GLLB-SC run on silver chloride (P6₃mc, No. 186) finished: theoretical band gap Eg = 2.96 eV; vs observed: AgCl (Fm-3m): band gap = 3.2 eV (298 K)
r2SCAN run on Co2 Ir1 Ru1 (C2/m, No. 12), ε_[010] = +1.6%, uniaxial finished: net magnetic moment μ = 1.36 Bohr magnetons per atom